Computed values

compound; symmetry; method; calculated bandgap [eV]
indium niobium molybdenum oxide (InNbMoO7); No. 147; DD-r²SCANH with spin-orbit coupling; 5.4
BeSi4O9; No. 37; PBE0; 8.3